compound & space group & system & theory & remark & defect formation energy [eV] \\
\hline
monoclinic GaIn6N8Sc & C2/m & neutral N vacancy defect (site 2 of 4), 32-atom supercell, referenced to the pure elements & optB88-vdW & doubtful: it includes the strain energy of another functional's geometry & 1.65 \\
tetragonal FeNi3Pt4 & P4mm & neutral Fe on the Pt site (next to 4 Fe, 4 Ni and 4 Pt), 32-atom supercell, referenced to the pure elements & DFT (r2SCAN) & - & -0.11 \\
tetragonal Au14MgMn & P4/mmm & neutral Mg on the Au site (site 2 of 5), 32-atom supercell, referenced to the pure elements & DFT-PBEsol & - & -1.53 \\
La3YO6 & P-6m2 & neutral O vacancy, 30-atom cell, from the pure elements & DFT-PBEsol & - & 5.81 \\
hexagonal In2RuY6 & P-62m & neutral In on the Ru site, 54-atom supercell, referenced to the pure elements & PET-OMAD-S (machine-learned potential) & - & 0.32 \\
Hf2PtSe4Te2 & - & neutral Te on the Se site (site 2 of 4) in a sheet, 27-atom supercell, referenced to the pure elements & WC & doubtful: it includes the strain energy of another functional's geometry & 0.77 \\
cubic BiCa2O4 & Fd-3m & neutral Ca vacancy defect, 56-atom supercell, referenced to the pure elements & DFT (r2SCAN) & - & 6.61 \\
monoclinic AgCsMgSe2 & C2/m & neutral Mg vacancy defect, 30-atom supercell, referenced to the pure elements & LAK & doubtful: it includes the strain energy of another functional's geometry & 4.15 \\